1. β-Si3N4(0001) with 6.0 NH2 and 6.0 NH per nm², reaction N-Ta(NMe2)4* + N2H4 → N-Ta(NMe2)3(NHNH2)* + HNMe2 (co-reactant's ligand exchange; following N-H* + Ta(NMe2)5 → N-Ta(NMe2)4* + HNMe2; the grafted Ta is bonded to one NH of the surface), 1.50 nm² cell: RPBE//r²SCAN+rVV10 (remark: r2SCAN+rVV10 missed its lab check on barriers; a higher saddle may lie on the way) activation energy from the adsorbed state 1.49 eV, energy of the activated complex with the isolated reactants taken as zero 1.68 eV, reverse barrier height measured from the adsorbed product state 0.41 eV, effective barrier with desorption included (largest climb from any state to a later one along the reaction path) 1.68 eV
2. rutile (titanium(IV) oxide), pair made of Mg incorporated on the Ti sublattice and a vacant O site, charge +1, spin 1/2, about C1 symmetry, nucleus: Ti with 6 O at 1.82 to 2.24 Å, 2.24 Å from the atom with the most spin: PBEsol on HSE06 geometries (remark: this charge is never the stable one) isotropic hyperfine parameter a for ⁴⁷Ti 1.46 MHz, A_dip(⁴⁷Ti) (A∥ = A_iso + 2A_dip) -0.09 MHz, CQ(⁴⁷Ti) -16.4 MHz, Voronoi spin population of the atom -0.014 electrons
3. aqueous [Te(HO2)(OH)3], seesaw, singlet, ligand bound by 1 O, protonated at O; ligand, in any protonation state: peroxide: B3LYP-D4/C-PCM with no outer waters r(Te–O_lig) 2.123 Å, shortest bond distance r(Te–OH) 1.970 Å, longest Te–OH bond 2.044 Å
4. O_i at the asymmetric Σ17 61.9° (1 5̄ 5)/(7̄ 1̄ 1) GB in fluorite CoSi₂, site ranked 26 of 77 from the most stable by a learned potential, 0.99 solute atoms per nm²: RPBE (remark: not checked against measurements; may depend on the cell's size) segregation energy E_seg referenced to the lowest-energy site in bulk CoSi₂ (negative = favorable) -0.10 eV
5. copper in Fm3̄m, ordered alloy with silver at a site fraction x = 1/16 on the copper sublattice, neutral Cu15Ag cell of symmetry Im-3m, in tension along [110], other stresses relaxed: r²SCAN volume change at 8.8% tensile strain 1.5 %, volume change at 10% tensile strain 1.4 %
6. Ni diffusion along the Σ11 (113)[1-10] symmetric tilt grain boundary in fcc Rh: r²SCAN (remark: this method missed its lab check) activation enthalpy of diffusion in the [11̄0] direction, including any defect formation enthalpy 2.46 eV, activation enthalpy of diffusion in the [332̄] direction, including any defect formation enthalpy 3.11 eV, change in diffusion activation energy from bulk to boundary (direction of lowest activation energy) -0.97 eV, difference between grain-boundary and bulk activation energies plus segregation energy (lowest-barrier direction) -1.06 eV
7. clean GaAs(110), strained by −3.0% in its plane, reaction PH3(g) → PH2* + H* (dissociative adsorption; PH2 goes to the Ga atom and H to the As atom) at two bonded surface atoms (bare Ga and bare As), 1.27 nm² cell: r²SCAN+rVV10 transition-state interatomic distance of the P–Ga bond made in the reaction 2.36 Å, transition-state interatomic distance of the H–As bond made in the reaction 1.72 Å, transition-state interatomic distance of the P–H bond broken in the reaction 1.86 Å, lower bound on the TS imaginary frequency 841 cm⁻¹
8. molybdenum mononitride in Pnma, interstitial O, O takes a site of N and pushes that atom out, under 1 bar each of H2O and H2, if no compound forms: r²SCAN (remark: not checked against measurements; the defect's cell may have distorted, which slightly raises its energy; the lowest interstitial has a host atom off its site, which may take a high barrier to reach; in the undisturbed crystal it would dissolve less, bind to vacancies much more strongly and perhaps move faster) log10 of the equilibrium concentration of dissolved O in atoms per host atom at 100 °C -44.3, log10 of the equilibrium concentration of dissolved O in atoms per host atom at 400 °C -25.4, log10 of the equilibrium concentration of dissolved O in atoms per host atom at 800 °C -16.4
9. the gas-phase ion-pair formation e⁻ + As(NHMe)3 → As(NHMe)2⁻ + NHMe⁺ (rearranged) + e⁻: CCSD(T)//ωB97X-D3(BJ) (remark: not checked against measurements) Eth (thermochemical, 0 K) 7.92 eV
10. single Pd adatom at a B-type step on Pd(111): transition-state theory on RPBE with PBEsol's prefactor (remark: the same calculation in r2SCAN+rVV10 missed its lab check on barriers; the slab's magnetism may be an artefact; the prefactor is assumed, and may be tenfold off) step-down rate per path via exchange with a step-edge atom at 25 °C 4.7e+07 s⁻¹, step-down rate per path via exchange with a step-edge atom at 100 °C 3.9e+08 s⁻¹, step-down rate per path via exchange with a step-edge atom at 250 °C 4.5e+09 s⁻¹, step-down rate per path via exchange with a step-edge atom at 400 °C 1.7e+10 s⁻¹
11. polar orthorhombic (Pca21) ZrO2, clamped to the polar phase's (101) plane at -2% biaxial strain, in its own lowest orientation: r²SCAN (remark: not checked against measurements) shortest pseudocubic lattice parameter 4.970 Å, intermediate edge length of the pseudocubic cell 5.093 Å, longest edge of the pseudocubic cell 5.284 Å
12. tetragonal germanium oxide, pair made of N incorporated on the O sublattice and N incorporated on the O sublattice, charge 0, spin 1, about C2h symmetry, nucleus: O with 3 Ge at 1.88 to 1.91 Å, 2.68 Å from the atom with the most spin, mean of 4 alike: r²SCAN on HSE06 geometries (remark: in a test radical the isotropic part was over 25% off the all-electron value) Fermi contact hyperfine coupling a_iso of ¹⁷O -4.58 MHz, ¹⁷O anisotropic hfi parameter (A∥ − a)/2 -2.85 MHz
13. SiF₂I₂* → SiFI₂* + F* on Si/Ti-terminated Ti₅Si₃(0001): optB88-vdW//rev-vdW-DF2 (remark: not checked against measurements; the program warned about an electronic state; an adsorbate has partly split) energy change of the surface reaction, each species adsorbed on its own -1.51 eV
14. reaction Ir(MeCp)(chd)* + O* → Ir(cyclo[CH2CHCHCHCHCH])(MeCp)* + OH* on Ir(211) precovered with 7.7 O per nm², 1.82 nm² cell, chd: 1,3-cyclohexadiene: rev-vdW-DF2 (remark: the barrier may be far too high, as the path may not begin at the reactant's lowest pose) stretched C-H bond length in the TS geometry (bond breaking) 1.35 Å, H–O distance in the transition state, forming bond 1.51 Å, imaginary frequency of the transition state (magnitude, rigid slab) 996 cm⁻¹, net Bader charge of the adsorbate at the transition state -0.23 e, ZPE correction to the forward barrier -0.13 eV
15. Cl substituting for Cu at the metastable form of the coincidence interface of Al-terminated θ-CuAl2(001) with N-terminated WC-type TaN(0001), substituting on the most compressed Cu site, one solute atom per 1.08 nm², matched at 3:15 surface cells, rotated by 15°, TaN strained by 0.1% and -3.7%: r²SCAN (remark: not checked against measurements; an idealized interface, with no sites tried inside the TaN; the clean interface may be only metastable; a lower structure may exist; the solute relaxes over 1 Å off that site) segregation energy from its most stable form, off the lattice sites beside an empty Cu site, in bulk CuAl2 (negative if bound) -0.92 eV
16. hydroxylated (101) face of α-cristobalite SiO₂ with 4.9 OH nm⁻² present as single silanols, band of the Si-O stretch of OH bonded to Si (mixed with the motion of the slab's own bonds; bend of OH bonded to Si; 7 modes per cell) at the reacting site after the step Sn-O-H* + HfCl4 → Sn-O-HfCl3* + HCl (earlier: SnCl4 binds at O-H and loses Cl as HCl, then H2O replaces the grafted group's Cl with OH, releasing HCl (three times)), 1.6 nm² cell: GGA-PBEsol (remark: such values missed their lab check in r2SCAN+rVV10; the product may have lower forms) harmonic freq. (intensity-weighted avg.) 946 cm⁻¹
17. amorphous indium-zinc oxide (1:2 In:Zn), Zn atom (bonded to 4 O; 3.52 Å from the defect) at interstitial H (charge -1; as H on metal; nearest metals Zn at 1.7 Å, Zn at 1.7 Å, Zn at 2.6 Å, Zn at 2.7 Å and Zn at 2.9 Å): r²SCAN (remark: such values missed their lab check; a learned potential made the glass; usually not the lowest form at this charge; includes a lasting rearrangement of the glass) zinc-67 quadrupolar coupling C_Q 24.8 MHz, quadrupolar asymmetry parameter ηQ 0.32
18. C-doped rutile TiO₂ (1 C replacing Ti in 16 formula units), stress-free, space group Cm, the ideal rutile cell's axes a ≤ b: GGA-PBEsol (remark: the same calculation in r2SCAN+rVV10 missed its lab check; the cell is polar, so this may be a frozen ferroelectric's response; undoped rutile TiO2 comes out much too soft) frequency of the soft mode polarized along a 60 cm⁻¹, soft TO mode frequency for E ∥ b 60 cm⁻¹, soft-mode frequency ωs in the c direction 33 cm⁻¹, soft-mode fraction of the ionic dielectric constant along a 0.64, fraction of the b-axis ionic permittivity due to the soft mode 0.12, Δε_soft/ε_ion along c 0.85
19. Al₂O₃/Al₀.₂₅Ga₀.₇₅N(0001) stack, O atom (bonded to 3 Al at 1.74 to 1.79 Å; 2.9 Å from the defect's centre; 1.2 Å into the amorphous Al2O3 from the interface at the N face (000-1) of Al0.25Ga0.75N) at an N dangling bond (backed by three Al) with S in place of the N (charge 0; 0.7 Å into the Al0.25Ga0.75N from the interface at the N face (000-1) of Al0.25Ga0.75N) in a stack: r²SCAN ΔSCF on HSE06 geometries (remark: atoms' shifts narrowly missed their lab check; one small model of the interface; the glass has partly ordered) O 1s BE shift vs. the same atom without the defect -0.19 eV
20. alpha-Al2O3 in R-3c, Ga on Al's site next to interstitial Cu, charge 0, spin 1/2, about C3 symmetry, nucleus: Al with 6 O at 1.87 to 1.95 Å and 1 Cu at 2.28 Å, 4.37 Å from the atom with the most spin: r²SCAN on HSE06 geometries (remark: this charge is never the stable one) quadrupole coupling constant CQ(²⁷Al) -3.12 MHz, Voronoi spin population of the atom 0.003 electrons
21. elemental tin in I4₁/amd, white-tin-type structure, in tension along [100], other stresses relaxed: GGA-PBEsol (remark: so low a stress is rough, and there may be a later peak; past the peak, where the crystal may have given way) true axial stress σt under 2.8% tensile strain 0.42 GPa
22. transfer of the cyclic ligand from Mo(cyclo[CCHCHCHCHCH])* to the Si-terminated Mo₅Si₃(110) surface, leaving a bare Mo adatom: rev-vdW-DF2 (remark: DFT didn't follow the whole path; the saddle is mainly another motion than the bond's breaking) stretched Mo-C bond length in the TS geometry (bond breaking) 3.48 Å, imaginary frequency of the transition state (magnitude, rigid slab) 46 cm⁻¹, net Bader charge of the adsorbate at the transition state -0.36 e, ZPE correction to the forward barrier -0.02 eV
23. amorphous InGaZnO_x (In/Ga/Zn molar ratio 1/3/2), Ga atom (bonded to 4 O; 2.88 Å from the defect) at an O vacancy (charge 0; the missing O was bonded to 2 Ga and 1 Zn; nearest metals Ga at 1.5 Å, Ga at 1.5 Å, Zn at 2.0 Å, Ga at 2.9 Å and Zn at 3.5 Å): HSE06 on r²SCAN geometries (remark: such values missed their lab check; a learned potential made the glass) ⁷¹Ga QCC (C_Q) 24.4 MHz
24. single H trapped at an O vacancy in amorphous In–Si–O with an In:Si cation ratio of 14:1, mean over sites: HSE06 (relaxed in HSE06) + transition-state theory with r²SCAN prefactors (remark: a learned potential made the glass; not checked against measurements; in r2SCAN it would probably ionise first at some sites) log10 rate constant (s⁻¹) at 100 °C for M–H → M′–H transfer over the lowest barrier, q = +1 -7.3, log10 rate constant (s⁻¹) at 250 °C for M–H → M′–H transfer over the lowest barrier, q = +1 -1.5, log10 rate constant (s⁻¹) at 400 °C for M–H → M′–H transfer over the lowest barrier, q = +1 1.7
25. amorphous In-Ga oxide (In:Ga = 1:2), Ga atom (bonded to 4 O; 3.70 Å from the defect) at an O vacancy holding two H (charge 0; as two H on metals; the missing O was bonded to 3 Ga; nearest metals Ga at 1.9 Å, Ga at 2.3 Å, Ga at 2.7 Å, Ga at 3.0 Å and Ga at 3.3 Å): LAK on r²SCAN geometries (remark: such values missed their lab check; a learned potential made the glass; includes a lasting rearrangement of the glass) ⁷¹Ga QCC (C_Q) -14.0 MHz
26. a shorted capacitor of polar (Pca21) Hf0.5Zr0.5O2 (001) between RuAl(110) electrodes, 8 cation planes thick, ordered alloy, CsCl-type RuAl strained to fit the film, abrupt single-domain model, polarization counted from cubic fluorite, with 1/2 F added for each outermost cation at its top interface, polarized toward the top interface: LDA on r²SCAN+rVV10 geometries (remark: not checked against measurements; includes any change in the interface's reconstruction) energy change from the stoichiometric interface (relative to F2 at 0 K, uncorrected) -4.33 eV per F added
27. amorphous gallium-zinc oxide (5:1 Ga:Zn), O atom (of a hydroxyl; neighbours Ga at 1.96 Å (which has 5 O), Ga at 1.97 Å (5 O); H at 0.974 Å; 0.97 Å from the defect) at interstitial H (charge -1; as a hydroxyl; nearest metals Ga at 2.4 Å, Ga at 2.5 Å, Ga at 2.5 Å, Ga at 2.7 Å and Ga at 2.9 Å): r²SCAN (remark: not checked against measurements; a learned potential made the glass; metals trap two of the electrons; includes a lasting rearrangement of the glass; without the cell's charged background, about 0.2 eV higher per unit of positive charge; with the core hole its sign may differ) O 1s binding energy shift without final-state effects, relative to the O average in the defect-free film 0.41 eV, initial-state chemical shift of the O 1s XPS binding energy from the same atom's defect-free value 0.99 eV
28. silicon carbodiimide nitride in Aea2, Sn incorporated on the Si sublattice: r²SCAN with HSE06 band edges (remark: may be too deep; the host's gap may be too narrow) (0/-2) transition level above the valence band 3.65 eV, (0/-2) transition level below the conduction band 2.12 eV
29. polar orthorhombic (Pca21) HfO2 with Ba on 3.12% of the cation sites and Ta on 6.25% of the cation sites, stress-free, one quasi-random Hf29Ta2BaO64 cell, uniform polarization reversal through the tetragonal structure: r²SCAN+rVV10 (remark: not checked against measurements) ferroelectric switching barrier 70.8 meV per formula unit, relative energy of the reversed state (initial state = 0, dopants not redistributed) -7.4 meV per formula unit, spontaneous polarization Ps (half the switched charge along c) 54.0 μC/cm²
30. 4H-carborundum in P6₃mc, Pt incorporated on the Si sublattice, 4H polytype, charge -2, spin 1, on the hexagonal site of Si, about C3v symmetry, nucleus: Pt with 4 C at 2.09 to 2.13 Å, part of the defect and with the most spin: PBEsol on HSE06 geometries (remark: transition-metal guests' couplings missed their lab check; the ground state is unsure; a mean over unlike nuclei or directions; much of the isotropic part may be the PAW potential's error; the orbital term is left out, and may be large) isotropic hfcc for ¹⁹⁵Pt -245 MHz
31. reaction RuCl₂(CO)₃* + H* → RuCl(CO)₃* + HCl* on the Ru(0001) surface: harmonic transition-state theory on rev-vdW-DF2 (remark: this method missed its lab check on barriers; a ligand is bound by another atom than usual; the path's real top is probably higher; only an estimate, as no saddle converged) log10(k_rev/s⁻¹) at 300 °C, per site at unit coverages 7.2
32. tetragonal rutile tin(IV) oxide, interstitial Ni, charge +2, 2 unpaired electrons, no free-carrier scattering, 1e20 defects/cm³: PBEsol (partly with r²SCAN force constants) + T-matrix and Boltzmann transport (remark: the same calculation in r2SCAN missed its lab check on dopants that give free carriers; the defect's scattering is probably a little low; leaves out scattering by the defect's spin or reorientation) average phonon-defect scattering rate at 1.5 THz 2.3 ns⁻¹, average phonon-defect scattering rate at 2 THz 9.5 ns⁻¹, average phonon-defect scattering rate at 3 THz 75 ns⁻¹, average phonon-defect scattering rate at 4 THz 89 ns⁻¹, average phonon-defect scattering rate at 6 THz 110 ns⁻¹, average phonon-defect scattering rate at 8 THz 140 ns⁻¹